DFT results

At the r²SCAN level, a W dopant on a Hf site (6-fold site) in monoclinic Co₄Ge₄Hf₃ (space group No. 12) (1 in 9) shows a density of states N(E) averaged over approximately EF ± 0.4 eV of 0.608 states/eV per atom.
According to DFT-LDA, trigonal CGa₆Ta₁₀ (space group No. 162) has a density of states N(E) averaged over approximately EF ± 0.4 eV of 0.466 states/eV per atom.